DFT results

With DFT (LDA), we obtain for cubic Ca3NAs an electron effective mass m* of 0.22 m_e.

Calculations on Ca2Br3Cl (Pm, monoclinic) (under uniaxial strain of +2.4% in the [001] direction) with revTPSS yield an electron effective mass m* of 0.76 m_e.

With DFT-PBE, we obtain for LiAg3O2 (Ibam, orthorhombic) (+2% equibiaxial strain in (001)) an electron effective mass m* of 1.20 m_e.

Calculations on Li3NbS4 (P-43m, cubic) (+2.25% equibiaxial strain in (001)) with optB88-vdW (remark: doubtful) yield an electron effective mass m* of 1.95 m_e.

With mBJ, we obtain for PbGe3Si2N8 (C2, monoclinic) an electron effective mass m* of 0.31 m_e.

With DFT-PBE, we obtain for YInGaN3 (C2/m, monoclinic) (pressure: 3 GPa) an electron effective mass m* of 0.13 m_e.

With DFT-PBE, we obtain for NaLiGa2Se4 (C2221) (+1.5% uniaxial strain along [010]) an electron effective mass m* of 0.26 m_e.

With DFT (LDA), we obtain for SnSiC2 (P63mc, hexagonal) an electron effective mass m* of 0.32 m_e.

With DFT-PBE, we obtain for ZrHfO4 (P21/m, monoclinic) (using the ZrTiO4 cell parameters) (remark: doubtful) an electron effective mass m* of 1.58 m_e.

Calculations on yttrium orthoaluminate (Imma, orthorhombic) (uniaxial strain ∥ [001]: +1.5%, transverse dimensions constant) with AM05 yield an electron effective mass m* of 0.80 m_e.

Calculations on Si3Ge3N8 (R3, rhombohedral) (under uniaxial strain of +4.5% in the [0001] direction) with PBE+D3(BJ) yield an electron effective mass m* of 0.31 m_e.

Calculations on CdMgSSe (P3m1) (+1.5% uniaxial strain along [1-100]) with DFT-PBE yield an electron effective mass m* of 0.16 m_e.

Calculations on In3Al2GaP3As3 (Cm, monoclinic) (uniaxial strain ∥ [001]: -3%, transverse dimensions constant) with GLLB-SC (remark: doubtful) yield an electron effective mass m* of 0.13 m_e.

With DFT-PBE, we obtain for a two-dimensional (2D) nanosheet of ScSbSeTe2 an electron effective mass m* of 0.14 m_e.

Calculations on ScAlN2 (P3m1, trigonal) (pressure: 20 GPa) with DFT-PBE yield an electron effective mass m* of 0.51 m_e.

Calculations on zirconium titanate (Cmmm, orthorhombic) (ε_biax = +2% in the (001) plane, all other strains zero) with DFT-r2SCAN (remark: doubtful) yield an electron effective mass m* of 0.97 m_e.

Calculations on Al3AsSb2 (P3m1, trigonal) with DFT-PBEsol (remark: doubtful: the gap is so narrow that the bands may be inverted) yield an electron effective mass m* of 0.19 m_e.

Calculations on Sc5Al2N7 (C2/m, monoclinic) with DFT-PBEsol (remark: doubtful: the gap is so narrow that the bands may be inverted) yield an electron effective mass m* of 0.26 m_e.

With r²SCAN+rVV10+SOC, we obtain for Ga2AlN3 (Imm2, orthorhombic) an electron effective mass m* of 0.23 m_e.

With PBE+D3(BJ), we obtain for BiIn2GaSe6 (R3, rhombohedral) an electron effective mass m* of 0.24 m_e.

With DFT-PBEsol, we obtain for ZnInAlO4 (Imma, orthorhombic) (uniaxial strain ∥ [010]: -4.5%, transverse dimensions constant) an electron effective mass m* of 0.27 m_e.

Calculations on Y3GaO6 (Cmc21, orthorhombic) (under uniaxial strain of +1% in the [001] direction) with GLLB-SC yield an electron effective mass m* of 0.54 m_e.

With DFT-PBEsol, we obtain for Zn3InScO6 (R3m) (on the lattice of Zn3InAlO6) an electron effective mass m* of 0.24 m_e.

Calculations on SrSnO3 (Cmmm) (on the lattice of SrTiO3) with GLLB-SC yield an electron effective mass m* of 0.29 m_e.